At the r²SCAN+rVV10 level, the etch step F2(g) → F (on a further Si and its neighbour Si) + F (on the site's own Si), with the surface's Si-Si parted (the first reaction of F2 near the Si-Si chain bond of (*Si)(*SiH)SiF2; once the site has reacted with 1 HF) on slab of Si(110) whose top-layer atoms are each capped with one H (1.25 nm² supercell) (remark: its k-points omit Γ, so the gap may be too wide) shows a highest occupied level of the slab (before the step, relative to vacuum) of -5.50 eV and a lowest unoccupied level of the slab (before the step, relative to vacuum) of -3.45 eV.
According to harmonic transition-state theory on rev-vdW-DF2, the HCl* to Cl* + H* step over Si-terminated NiSi₂(111) pre-covered by Ni at 15.6 per nm² (1.15 nm² surface supercell) (remark: this method missed its lab check on clean surfaces' barriers) has a log10 of the forward rate constant in s⁻¹ (200 °C) of 12.3, a log10 of the forward rate constant in s⁻¹ (300 °C) of 12.2, a log10 of the forward rate constant in s⁻¹ (400 °C) of 12.2, a log10 of the backward rate constant in s⁻¹ (300 °C, per site at unit coverages) of 8.8 and a log10 of the reaction probability per collision from the gas (300 °C) of 0.0.
According to r²SCAN+rVV10, a chlorine adatom on rhenium (0001) has a distance to the nearest Re atom (at its lowest site) of 2.50 Å, a height above the clean surface's outermost atom (at its lowest site) of 1.92 Å, a Bader charge (at its lowest site) of -0.55 e, a magnitude of its Hirshfeld spin moment (at its lowest site) of 0.00 μB and an energy in the hcp hollow less that in the fcc hollow of -0.121 eV.
At the r²SCAN+rVV10//rev-vdW-DF2 level, the reaction Al(dmap)I* → AlI* + dmap* on Al/Cu-terminated θ-CuAl2(101) (dmap: 1-dimethylamino-2-propoxide) (remark: the same calculation in rev-vdW-DF2 missed its lab check) shows an activation barrier from the adsorbed reactant of 1.66 eV.
According to HSE06 on r²SCAN geometries, an O atom (bonded to 1 In and 3 Zn at 2.02 to 2.23 Å) in non-crystalline In-Zn oxide of metal composition In:Zn = 1:1 (pristine structure from quench run 6) (remark: such values missed their lab check; a learned potential made the glass) has a quadrupole coupling C_Q of ¹⁷O of 3.29 MHz.
According to r2SCAN, N on the O site in A-type lanthanum oxide (charge -1, at a 4-fold site of O, C3v symmetry, local vibrational mode: the only one, 2-fold degenerate) (remark: may lie within the host's longitudinal optical band) has a share of the mode's kinetic energy (on the defect's N) of 0.57.
According to G0W0@ωB97X-D3(BJ)//ωB97X-D3(BJ), gaseous GeMe2(NH2) (name: amidodimethylgermanium) (remark: not checked against measurements) has a binding energy of occupied level 1 (counted from the highest, with levels of like energy grouped) of 7.2 eV, a binding energy of occupied level 2 (counted from the highest, with levels of like energy grouped) of 9.8 eV, a binding energy of occupied level 3 (counted from the highest, with levels of like energy grouped) of 10.5 eV, a binding energy of occupied level 4 (counted from the highest, with levels of like energy grouped) of 10.6 eV, a binding energy of occupied level 5 (counted from the highest, with levels of like energy grouped) of 10.9 eV and a binding energy of occupied level 6 (counted from the highest, with levels of like energy grouped) of 11.9 eV.
According to r²SCAN on r²SCAN+rVV10 geometries, a freestanding HfO₂ membrane with (001) faces and 2 cation layers, derived from the tetragonal P42/nmc polymorph (top and bottom surfaces each with 2 H₂O added per 25 Å², Miller indices of the 3.6 × 3.6 × 5.2 Å cell) (remark: not checked against measurements; it may have no barrier to the lower form; sensitive to the arrangement of H; only metastable) has a magnitude of the difference between its faces' vacuum levels of 0.49 eV.
At the ωB97M-V/SMD//B3LYP-D4 level, the aqueous oxidation of the Si-Ge bond of SiH-Ge at a corner of a ten-atom cage cut from silicon and capped with H, as on a (111) face, with Si elsewhere (a cluster model of SiGe) by peracetic acid (extra explicit H2O: 3, etchant: 1 mol/L, mechanism: one-step oxidation) (remark: this method missed its lab check) shows a Gibbs energy of the reactant complex relative to the separated reactants (25 °C) of 22.4 kJ/mol, a Gibbs energy of the transition state relative to the separated reactants (Si-O forms, Ge-O forms, Si-Ge breaks, O-O breaks and H transfer, 25 °C) of 120.3 kJ/mol and a Gibbs energy of the product complex relative to the separated reactants (25 °C) of -375.8 kJ/mol.
According to LAK on r²SCAN geometries, an In atom (neighbours O at 2.04, 2.09, 2.13, 2.13 and 2.39 Å; nearest metal Ga at 3.12 Å; 2.67 Å from the defect) at an O vacancy (charge +2; the missing O was bonded to 1 In and 2 Ga; nearest metals Ga at 2.5 Å, In at 2.7 Å, In at 3.4 Å, Ga at 3.6 Å and Ga at 3.7 Å) in non-crystalline In-Ga oxide of metal composition In:Ga = 1:5 (remark: such values missed their lab check, which had only other elements; a learned potential made the glass; includes a lasting rearrangement of the glass) has a quadrupole coupling C_Q of ¹¹⁵In of -239 MHz and a field-gradient asymmetry η of 0.59.
At the HSE06 + transition-state theory with r²SCAN prefactors level, H at an interstitial site in amorphous In-Ga-Zn oxide (In:Ga:Zn = 2:1:1 at. ratio) (mean across samples) (remark: a learned potential made the glass; the activation energy is too high, to judge by measurements) shows a log10 of the defect's diffusivity in cm²/s (at 100 °C, Fermi level at the conduction band minimum, with trapping at charge -1) of -18.2.
At the optB88-vdW//rev-vdW-DF2 level, the reaction AlH(CH3)2* → AlH(CH3)* + CH3* on Al-terminated RuAl(100) precovered with 1.9 dmbd per nm² (1.61 nm² cell, dmbd: 2,3-dimethylbutadiene) (remark: the same calculation in rev-vdW-DF2 missed its lab check on clean surfaces' barriers; the program warned about an electronic state) shows a reverse activation barrier from the separately adsorbed products of 0.85 eV.
At the r2SCAN level, an Be atom occupying an Ta site in amorphous Ta₅₀C₂₅N₂₅ (mean value over the sites sampled) (remark: not checked against measurements; a learned potential made the glass) shows a substitution energy (against bulk Be and bulk Ta) of 1.21 eV.
According to HSE06, Rh on Si's site in β-Si3N4 in P63/m (charge -2, spin 3/2, about Cs symmetry, nucleus: N with 2 Si at 1.65 Å and 1 Rh at 2.07 Å, 2.07 Å from the atom with the most spin) has a principal ¹⁴N hyperfine value (smallest in size) of 10.3 MHz, a principal ¹⁴N hyperfine value (middle in size) of 11.9 MHz, a principal ¹⁴N hyperfine value (largest in size) of 14.5 MHz and a core-polarization part of the isotropic ¹⁴N hyperfine coupling of -1.60 MHz.
At the LDA level, wurtzite AlN with 25% Ca and 25% Ge on the cation sublattice (zero stress, single Al₂₄Ca₁₂Ge₁₂N₄₈ SQS, lowest-energy unconstrained switching path found, 48 f.u. reversed) (remark: not checked against measurements) shows a switching barrier of 40.4 meV per formula unit.
At the PBEsol level, Ti-substituted Pca2₁ HfO₂, 12.5% of cation sites ((111) film, 0% biaxial strain, Hf₂₈Ti₄O₆₄ SQS cell, homogeneous polarization switching via the tetragonal phase) (remark: not checked against measurements; the tetragonal structure is distorted) shows a switching barrier of 62.3 meV per formula unit, an energy of the reversed state relative to the start, with the dopants left in place of 2.1 meV per formula unit and a spontaneous polarization (half the charge switched along c) of 55.1 μC/cm².